DFT results

At the a hydrogen-like model (on r2SCAN's band mass) level, an interstitial Li atom in Al1 Nd1 O3 [I4/mcm] (remark: a hydrogen-like estimate; 4f levels left out) shows a donor ionization energy of 0.01 eV and a distance of the deepest charge transition level from the closer band edge of 0.01 eV.
According to r2SCAN, against HSE06's band edges, interstitial Cu in Y3GaO6 [Cmc21] has a donor ionization energy of 1.50 eV, a distance of the deepest charge transition level from the closer band edge of 1.81 eV and an EA − EV of 3.95 eV.
At the r2SCAN, against HSE06's band edges level, an interstitial H atom in chalcopyrite BeSiAs₂ shows a donor ionization energy of 0.81 eV, an EA − EV of 0.84 eV, a distance of the deepest charge transition level from the closer band edge of 0.81 eV and a defect formation energy of interstitial hydrogen in the +1 charge state for EF at the top of the valence band of 1.35 eV.
According to r2SCAN, against HSE06's band edges, an interstitial H atom in Br3 Rb1 Sn1 [Pnma] has a donor ionization energy of 1.52 eV, an EA − EV of 0.07 eV, a distance of the deepest charge transition level from the closer band edge of 0.07 eV and a defect formation energy of interstitial hydrogen in the +1 charge state for EF at the top of the valence band of 1.60 eV.
At the a hydrogen-like model (on r2SCAN+rVV10's band mass) level, an interstitial H atom in Mo1 S2 Se2 W1 [P6̄m2] (remark: a hydrogen-like estimate) shows a donor ionization energy of 0.07 eV and a distance of the deepest charge transition level from the closer band edge of 0.07 eV.
According to r2SCAN+rVV10, against HSE06's band edges, an interstitial H atom in Ir1 O4 P1 [Cmcm] has a donor ionization energy of 1.02 eV, a distance of the deepest charge transition level from the closer band edge of 1.02 eV and a defect formation energy of interstitial hydrogen in the +1 charge state for EF at the top of the valence band of 0.02 eV.
According to r2SCAN+rVV10, against HSE06's band edges, Sb at the Te position in Cd1 Mg3 Te4 [P4̄3m] has a donor ionization energy of 2.43 eV, an EA − EV of 0.97 eV, a distance of the deepest charge transition level from the closer band edge of 0.97 eV, an acceptor PL peak energy of 1.42 eV and a classical energy barrier to non-radiative capture at the defect of 1.37 eV.
According to r2SCAN+rVV10, against HSE06's band edges, an interstitial H atom in Ir1 O9 P3 [P6̄c2] has a donor ionization energy of 2.58 eV, an EA − EV of 1.62 eV, a distance of the deepest charge transition level from the closer band edge of 1.62 eV and a defect formation energy of interstitial hydrogen in the +1 charge state for EF at the top of the valence band of 0.11 eV.
At the r2SCAN, against HSE06's band edges level, an interstitial Co atom in Al3 C1 N3 Si1 [Cmc2₁] shows a donor ionization energy of 1.79 eV, an EA − EV of 3.34 eV and a distance of the deepest charge transition level from the closer band edge of 1.79 eV.
According to r2SCAN, against HSE06's band edges, an interstitial H atom in I1 Mg1 Na2 Sb1 [P4/nmm] has a donor ionization energy of 1.05 eV, an EA − EV of 0.73 eV, a distance of the deepest charge transition level from the closer band edge of 0.73 eV and a defect formation energy of interstitial hydrogen in the +1 charge state for EF at the top of the valence band of 1.09 eV.
According to r2SCAN, against HSE06's band edges, N at the O position in Mg1 Nd1 O6 Pb1 Ta1 [R3] (remark: 4f levels left out) has a donor ionization energy of 3.47 eV, an EA − EV of 1.23 eV and a depth of the deepest N level of 1.23 eV.
According to r2SCAN+rVV10, against HSE06's band edges, Ge on As's site in BiAs3O6 [P21] (remark: relaxed again to a b axis 7% shorter than its try's) has a donor ionization energy of 2.34 eV, an EA − EV of 1.83 eV and a distance of the deepest charge transition level from the closer band edge of 1.83 eV.
According to r2SCAN, against HSE06's band edges, an interstitial Cl atom in Hf1 O3 Sr1 [Pnma] has a donor ionization energy of 3.70 eV, an EA − EV of 2.15 eV and a distance of the deepest charge transition level from the closer band edge of 2.15 eV.
According to r2SCAN+rVV10, against HSE06's band edges, Cd at the In position in Ga2 In1 Te3 [C2/m] has a donor ionization energy of 1.50 eV, an EA − EV of 0.30 eV, a distance of the deepest charge transition level from the closer band edge of 0.30 eV, an acceptor PL peak energy of 1.28 eV and a classical energy barrier to non-radiative capture at the defect of 2.29 eV.
At the r2SCAN, against HSE06's band edges level, an interstitial Na atom in monoclinic Bi₄Ti₃O₁₂ shows a donor ionization energy of 0.31 eV and a distance of the deepest charge transition level from the closer band edge of 0.31 eV.
At the a hydrogen-like model (on r2SCAN's band mass) level, an interstitial H atom in Al1 In1 O3 [Pnma] (remark: a hydrogen-like estimate) shows a donor ionization energy of 0.01 eV and a distance of the deepest charge transition level from the closer band edge of 0.01 eV.